Calculated properties

Formula  Space group  Method  Result
Be3BrF5  C2  DFT-HSE06  calculated minimum direct band gap 7.07 eV
iron zirconium fluoride (FeZrF6)  P-1  r2SCAN+U  calculated density 3.49 g cm⁻³; ΔE vs. competing phases 20 meV atom⁻¹